Simulation summary

When H2O adsorbed on a full inhibitor layer of (dimethylamino)trimethylsilane (bound by SiMe3(NMe2) + H* → SiC3H9* + C2H7N; 0.7 per nm²) on SiOCH, modeled as methylated amorphous SiO2 with 2.8 Si-CH3 and 1.4 OH per nm² (supercell area of 1.45 nm²) is calculated with r2SCAN+rVV10 (remark: this method missed its lab check on layers' densities and losses; one patch of a glass that a learned potential made; the slab may have a lower form), the adsorption energy of the intact molecule, negative when bound is -0.35 eV.